Formula, Symmetry, Case, Functional, Remark, Result
clean Si(001)-(2×1) surface, -, "band of the Si-Cl stretch of Cl bonded to Si (one mode per cell) at the reacting site after the step SiH3Cl(g) → SiH2Cl* + H* (at the two atoms of one dimer (bare Si and bare Ge)), 2.4 nm² supercell", rev-vdW-DF2, not checked against measurements; the product may have lower forms, "integrated IR absorption intensity per cell, polarised along the surface normal 5.3 km/mol"
"AlH(CH3)2* → AlH(CH3)* + CH3* on F-precovered, Al-terminated RuAl(100) (13.0 F/nm²)", -, 1.07 nm² surface supercell, harmonic transition-state theory on rev-vdW-DF2, "this method missed its lab check on clean surfaces' barriers; a bond is so stretched that an adsorbate may be little more than its pieces; the layer rearranges into a higher form than its reference, and a lower one may exist; the surface itself rearranges; the barrier may be too high, as the path starts above the reactants' lowest state; the saddle has no imaginary mode on a rigid slab; the saddle is mainly another motion than the bond's breaking", "log₁₀(k_−1/s⁻¹), reverse step, per site with θ = 1 for each reacting adsorbate, T = 300 °C -15.1"
Ge, -, "C–S defect pair (C_Ge–S_Ge), at the measured lattice, charge +1, spin 1/2, about C3v symmetry, nucleus: Ge with 4 Ge at 2.45 Å, 5.76 Å from the atom with the most spin, mean of 3 alike", r2SCAN on HSE06 geometries, the isotropic part lacks core polarization, ⁷³Ge Fermi contact hyperfine interaction -4.09 MHz; ⁷³Ge anisotropic hf coupling A_aniso (A∥ = A_iso + 2A_aniso) -0.92 MHz
the gas-phase reaction Al(CH3CH(CH3)O)(CH3)2 + Si(OH)2(OSiH3)2 → Al(OSi(OH)(OSiH3)2)(CH3)2 + CH3CH(CH3)OH, -, second reactant: a molecular model of a geminal silanol; surface modeled: silica, collision-limit rate theory on PW6B95-D3(BJ)//ωB97X-D3(BJ), "not checked against measurements; no saddle was found, and the real rate may be far lower; the pair has a much lower bound form, so the molecule may stay on the site instead; the new group bends back onto the metal, which a surface may not allow", "log10 k∞ at 100 °C (upper limit, k∞ in cm³ molecule⁻¹ s⁻¹) -9.6; log10 k∞ at 200 °C (upper limit, k∞ in cm³ molecule⁻¹ s⁻¹) -9.5; log10 k∞ at 300 °C (upper limit, k∞ in cm³ molecule⁻¹ s⁻¹) -9.5; log10 k∞ at 400 °C (upper limit, k∞ in cm³ molecule⁻¹ s⁻¹) -9.4"
SiH3CH3 adsorbed on Ni-terminated δ-Ni2Si(100) (axes b < a < c) precovered with 2.9 CH2CHCH2 per nm², -, 1.05 nm² surface supercell, optB88-vdW//rev-vdW-DF2, "the same calculation in rev-vdW-DF2 missed its lab check on clean surfaces; the layer rearranges into a higher form than its reference, and a lower one may exist; it may split as it lands", adsorption energy difference from the bare surface (positive if weaker) 0.45 eV
reaction Si2H6* → 2 SiH3* on Si-terminated tetragonal WSi2(112) precovered with 4.0 N(CH3)2 per nm², -, 1.24 nm² surface supercell, harmonic transition-state theory on RPBE//rev-vdW-DF2, DFT didn't follow the whole path, "log₁₀(k_−1/s⁻¹), reverse step, per site with θ = 1 for each reacting adsorbate, T = 300 °C -4.6; log₁₀ of the reaction probability per gas-surface collision at 300 °C, without blocking by the layer -27.8"
F occupying the oxygen site in a-Ga2O3, -, "at the position of a host O atom formerly bound to Ga (1.82 Å), Ga (1.87 Å) and Ga (2.16 Å)", DFT-HSE06, a learned potential made the glass; not checked against measurements; one site in one model, "Fermi level, counted upwards from the conduction band minimum, at which the ion takes two electrons and parts into a neutral O vacancy and a distant ion (charge +1) -0.10 eV"
HfZrO4, Pc, "Au on Hf's site, net spin 1 μB at charge -4 and 0 μB at charge -5, in a metastable form at charge -4", DFT-r2SCAN, one charge is never the lowest (negative U); it has rearranged away from the named sites; an unsure charge correction; the host also self-traps holes; such values missed their lab check, FWHM at 0 K of the luminescence from hole capture by a centre of charge -5 0.44 eV
GaAs, -, "C–Se defect pair (C_As–Se_As), charge 0, Cs symmetry, local vibrational mode: the highest of 3, mainly a stretch of Ga-C", DFT-r2SCAN, -, Δω_harm (¹²C→¹³C at defect C) -21.5 cm⁻¹
α-quartz SiO2(10-10) bearing 7.6 vicinal Si-OH per nm², -, "surface Si atom (bonded to 3 O, and to O of the adsorbate; 1.4 Å below the adsorbate-free surface's top heavy atom) beside reacted atomic O (turned into HO2 (with OH from the slab, on Si)), adsorbed at a surface density of 0.76 × 10¹⁴ per cm²", r2SCAN on r2SCAN+rVV10 geometries, other products may be lower, "atoms-in-molecules (AIM) charge on Si in the ground state 3.22 e; Bader atomic charge q(Si) in the core-hole final state, hole charge counted 3.47 e"
a-Ga-Zn-O (cation ratio Ga:Zn = 1:2), -, "Ga atom (bonded to 4 O; 3.73 Å from the defect) at interstitial H (charge +1; as a hydroxyl; nearest metals Ga at 2.5 Å, Zn at 2.6 Å, Zn at 2.7 Å, Ga at 2.8 Å and Zn at 3.0 Å)", DFT-r2SCAN, such values missed their lab check; a learned potential made the glass; includes a lasting rearrangement of the glass, ⁷¹Ga NMR quadrupolar coupling parameter C_Q -9.5 MHz; quadrupole asymmetry parameter η 0.18
amorphous In-Ga-Zn oxide (In:Ga:Zn = 2:3:1), -, "In atom (bonded to 6 O at 2.06 to 2.37 Å), defect-free, quenched sample 3", HSE06 on r2SCAN geometries, "such values missed their lab check, which had only other elements; a learned potential made the glass; the sign means little, as η is near 1", ¹¹⁵In quadrupolar coupling constant C_Q -217 MHz
Si dangling bond (backed by two O and one Si) with added Cl near the interface of SiO2 on Si(111), -, "a-SiO2 side of interface 1, d = 1.4 Å", DFT-HSE06, "one site in one model; the site was built around H, so may be tight; a lower structure may be missing; not checked against measurements", "energy required to remove the Cl atom to a free neutral atom at fixed defect charge 0 4.54 eV; BE relative to gas-phase atomic Cl (EF − EV = 0 in Si, positive = favorable binding) 3.91 eV; binding energy relative to an isolated Cl atom with the Fermi level at Si midgap (positive = bound) 4.47 eV; energy gained on binding a free chlorine atom when the Fermi level lies at the conduction band minimum of silicon 4.54 eV"
amorphous In-Ga-Zn-O (In:Ga:Zn = 1:2:1), -, "Zn atom (bonded to 4 O; to 5 O without the defect; 3.24 Å from the defect) at an O vacancy (charge 0; the missing O was bonded to 1 In and 2 Ga; nearest metals Ga at 1.5 Å, Ga at 1.8 Å, In at 2.9 Å, In at 2.9 Å and Zn at 3.2 Å)", DFT-r2SCAN, not checked against measurements; a learned potential made the glass; with the core hole its sign may differ, "ΔEB(Zn 1s, initial state) with respect to the pristine-film Zn average 0.03 eV; Zn 1s binding energy shift in the initial-state approximation, relative to the same atom without the defect 0.18 eV"
TaN, Fm-3m, "brittle cleavage parallel to the (111) crystallographic plane, cut between planes 1.27 Å apart, Ta-terminated on one side and N-terminated on the other, reconstructed in a 3.11 × 5.38 Å cell", PBEsol on rescaled r2SCAN geometries, "not checked against measurements; in r2SCAN the structure is unstable, or nearly so, even before it's strained; may depend on the slab's thickness; the slab may have begun to change phase, so it may depend on the thickness; the clean faces are a reconstruction, which may need heat to form; the slab has begun to turn into another phase", "relaxed W_sep (two-surface total, lowest-energy r2SCAN geometry found) 2.41 J m⁻²"
splitting of the silicon model compound SiH(SiH3)2-SiH3 at the Si-Si bond by the OH⁻ anion in water, -, "with 3 extra explicit water molecules and 1 M etchant, via an associative route", LC-ωPBE-D3(BJ)/SMD//B3LYP-D4, this method missed its lab check, ΔG(separated reactants → product complex) at 25 °C -36.2 kJ/mol
Cu at the Σ9 (114)[1-10] symmetric tilt grain boundary in bcc W, -, "substitutional solute on the W site, 4.69 atoms nm⁻²", LAK + Landauer transport, the same calculation in r2SCAN missed its lab check on pure metals' clean boundaries; the functionals differ widely on the added resistance; may not be converged, increase in resistance-area product over the clean boundary 0.49 fΩ m²; area-specific resistance 2.03 fΩ m²; electron reflection coefficient R (mean) 60.9 %; G/A (Landauer) 0.2991 ×10¹⁵ S/m²
surface-hydroxylated (0001) α-Al2O3 (areal density of bridging OH = 15.3 nm⁻²), -, "O atom (in C4H13AlNO; bonded to H and Al; accepting an H bond from O) of the adsorbed product of the step O-AlH2(NEtMe2)* + H2O → O-AlH(OH)(NEtMe2)* + H2 (earlier: AlH3(NEtMe2) binds at O-H and loses H as H2), adsorbed at a surface density of 0.73 × 10¹⁴ per cm²", HSE06 ΔSCF on r2SCAN+rVV10 geometries, not checked against measurements; the product may have lower forms, XPS chemical shift of O 1s vs. O bonded to 2 H in H2O(g) -5.13 eV
Cu, Fm-3m, "(111) cleavage through a layer of substitutional Mn on Cu sites, 1 Mn per 2 primitive in-plane unit cells (planar density 9.04 × 10¹⁴ cm⁻²), electrically neutral cell, fracture plane between layers initially 2.06 Å apart", DFT-r2SCAN, -, rigid decohesion energy at an opening of 2.2 Å 2.871 J m⁻²; decohesion energy for complete rigid separation 3.136 J m⁻²
interstitial hydrogen near the interface between amorphous La2O3 and the underlying amorphous SiO2, -, "host a-SiO2, depth from interface 1: 4.2 Å, bonded neighbors: 1 O at q = +1, 1 Si at q = -1", HISS, one site in one model; a metastable level in HSE06; not converged with the cell's size; its depth differs with its charge; the same calculation in HSE06 missed its lab check, "trap energy ET − EV for the +1/0 transition, with respect to the a-La2O3 valence band 4.86 eV"
wurtzite Al0.75Sc0.25N with Zn on 8.33% of the cation sites and Zr on 8.33% of the cation sites, -, "stress-free, one quasi-random Al28Sc12Zr4Zn4N48 cell, uniform polarization reversal through the layered hexagonal structure", DFT-PBEsol, not checked against measurements, "polarization reversal barrier 50.6 meV per formula unit; energy of the polarization-reversed state with respect to the starting state, for a fixed dopant arrangement 4.7 meV per formula unit; ½ΔP on switching, c-axis component 105.5 μC/cm²"
B_C with additional H in the near-interface region of SiO2/4H-SiC(11-20), -, 2.2 Å on the 4H-SiC side of interface 1, DFT-HSE06, one site in one model, "M_tot (spin) for charge state -1 1 Bohr magnetons; Hirshfeld spin moment of the Si atom carrying the most spin, charge state -1 0.37 Bohr magnetons"
H2 on ruthenium(10-15) with a chd precoverage of 1.8 per nm², -, "1.69 nm² cell, chd: 1,3-cyclohexadiene", RPBE//rev-vdW-DF2, the same calculation in rev-vdW-DF2 missed its lab check on clean surfaces; an adsorbed state may be short-lived; it may split as it lands, energy of adsorption (negative = exothermic) -0.34 eV
"oxidation of a model Si(100) site by ClO⁻ in water (Si-Si bond of Si(OH)F-Si, edge of a Si10 cage with H caps)", -, "3 extra explicit H2O, [etchant] = 1 M, multistep oxidation pathway", r2SCAN-D4/SMD//B3LYP-D4, "this method missed its lab check; the change with temperature is unreliable; rough, as its top isn't a saddle; only the oxidant's O transfer was searched, and its Cl transfer may be much faster", log10 of the Eyring rate constant per bond (s⁻¹) at 80 °C and 1 M etchant 7.5